Simulation summary

At the DD-RSH-CAM with spin-orbit coupling level, Hg8ZnTe9 in C2 shows a computed band-gap energy of 0.88 eV.